Within DFT (PBEsol), Rb4In4Po3Te in Cm is found to have a formation energy of -0.5 eV/atom. Within DFT (PBEsol), Sr2FeRuO6 (strontium iron ruthenium oxide) in Fm-3m (remark: doubtful) is found to have a shear modulus (Hill average) of 82.23 GPa, a Young's modulus (Hill average) of 209.4 GPa, an energy of mixing from SrFeO3 and SrRuO3 in the Pm-3m structure of 1.896 meV/atom, a Poisson's ratio (Hill average) of 0.273, a longitudinal speed of sound in a polycrystal of 6.546 km/s and a transverse speed of sound in a polycrystal of 3.656 km/s. Within HSE06 hybrid DFT, Pt substituting for Zn in stannite Cu2ZnGeS4 in I-42m (1 in 4) (remark: doubtful: it includes the strain energy of another functional's geometry) is found to have a substitution energy of 2.8 eV. Within HSE06 hybrid DFT, Cd substituting for Al (3-fold site) in Hf2Al2Si2C5 in R3m (1 in 8) is found to have a density of states within about 0.4 eV of the Fermi level of 0.114 states/eV per atom. a (110)-oriented Pb2SeTe surface in P2/m (t_film = 3.8 Å) was studied in r2SCAN meta-GGA, where its surface energy equals 0.5 J/m2. Within r²SCAN+SOC, the (110) surface of Ag-In-Sn compound Ag3In2Sn2 in C2/m (t_film = 9.0 Å) is found to have a density of states within about 0.2 eV of the Fermi level of 0.348 states/eV per atom. Within DFT (PBEsol), a (001) film of Au2Ga5 (about 10 Å thick (on the ordered crystal's own axes), with Hg for the outermost Au) is found to have a density of states within about 0.2 eV of the Fermi level of 0.349 states/eV per atom. P incorporated on the O sublattice (P_O) in dreyerite (bismuth vanadate) (1 out of 24) was studied in r2SCAN meta-GGA, where its substitution energy equals 5.8 eV. Au incorporated on the Ru sublattice (Au_Ru) (site 2 of 2) in six-layer hexagonal barium ruthenate (1 out of 6) was studied in vdW-DF2, where its density of states within about 0.4 eV of the Fermi level equals 0.671 states/eV per atom. The neutral vanadium vacancy (Vac_V) (site 3 of 3) in C2Ge2TiV3 in P3m1 (supercell of 32 atoms) was studied in HISS, where its density of states within about 0.4 eV of the Fermi level equals 0.363 states/eV per atom. Within SCAN+rVV10, Ti incorporated on the Cr sublattice (Ti_Cr) in MgMnCr4Se8 (magnesium manganese chromium selenide) in I-4m2 (1 out of 8) is found to have a net spin moment of the cell of 32 μB and a largest spin moment on one atom of 4.355 μB. Ag4B4TeSSe6 in P1 was studied in DFT-LDA, where its mean electron effective mass equals 0.22 m_e.